compound & space group & system & functional & remark & result \\
\hline
In2AlGaP2As2 & P1 & - & WC & - & theoretical electronic band gap 0.58 eV \\
Mn3Hf5 & #123 & - & DFT (r2SCAN) & - & atomic volume 17.2 Å3/atom \\
CoPu2 & #189 & +3.6% biaxial strain in the (0001) plane & CHGNet 0.3.0 (machine-learned potential) & - & atomic volume 20.7 Å3/atom \\
ScInAl2N4 & Cmmm & at 6 GPa & r2SCAN50 & - & theoretical electronic band gap 6.46 eV \\
Rn & #229 & - & BEEF-vdW & - & ΔE vs. FCC 6.74 meV per atom \\
Ag3Mg & #59 & - & EAM (force field) & - & G_H 21.01 GPa; aggregate Young's modulus Y (VRH) 58.28 GPa; Voigt-Reuss-Hill Poisson ratio ν_VRH 0.387; aggregate compressional wave velocity V_P 3.793 km s⁻¹; speed of sound (shear waves, polycrystal) 1.630 km s⁻¹; θ_D from elastic constants 208.2 K \\
Au3Ag4 & I4/mmm & - & DFT (LDA) & doubtful: it includes the strain energy of another functional's geometry & E_form 0.03 eV per atom \\
Ni3CoPt4Mn & #44 & - & DFT (PBEsol) & - & unit cell dimension a 3.663 Å; b lattice parameter 7.972 Å; c 7.939 Å; ρ_calc 15.33 g/cm^3; mean nearest-neighbour distance 2.557 Å; d_min(Ni–first shell) 2.469 Å \\
Mg3Pd4Ga2 & P-3m1 & -1.2% biaxial strain in the (0001) plane & DFT (PBEsol) & doubtful & strain energy E_s 3.237 meV per atom \\
CuCd2ScTe4 & Fmm2 & - & PET-OMAD-S (machine-learned potential) & - & atomic volume 31.8 Å3/atom \\
aluminum diboride (AlB2) & #191 & +1% uniaxial strain along [1-100] & GW (G0W0 from PBEsol) & - & theoretical electronic band gap 0.00 eV \\
AlNiMoTa & #216 & -0.75% uniaxial strain along [001] & EAM (force field) & - & strain energy E_s 0.098 meV per atom; stress along the uniaxial loading direction (positive for tension) -0.267 GPa \\